Calculated properties

Task: estimate the HSE06 result for CaAu2Al in Pnma.
Answer: density of states within about 0.4 eV of the Fermi level 0.278 states/eV per atom